DFT results

| formula | case | functional | bond length d_F–Ti to the substrate before the impulse [Å] | Bader effective charge of the struck fluorine atom before momentum transfer [e] | mean Bader charge on the bonded Ti neighbors before the kick [e] |
|---|---|---|---|---|---|
| bare TiN(100) + 2.8 F/nm² | recoil ejection of F from the surface, momentum imparted along the outward normal to the topmost atom, F, held to the surface by 1 F-Ti bond, 0.71 nm² surface cell at 0 K | DFT (r2SCAN) | 1.82 | -0.67 | 2.01 |